Computed values

According to r2SCAN meta-GGA, TiNb2SbTe6 (Fmm2) has a net magnetic moment μ of 0.00 μB per atom. At the SCAN level, PtIrO2 (#166) shows a net magnetic moment μ of 0.00 μB per atom. According to r2SCAN+rVV10, Mo4SiSe8 (#216) has a net magnetic moment μ of 0.00 μB per atom. At the r2SCAN meta-GGA level, LaSiP3 (#33) shows a net magnetic moment μ of 0.00 μB per atom.